Compound	Space group	Method	Result
AlGaN2	C2/m	DFT-LDA	reciprocal of the direction-averaged inverse hole effective mass 0.611 m₀
F3GaV	Pm-3m	HSE06 hybrid DFT	calculated band gap 1.85 eV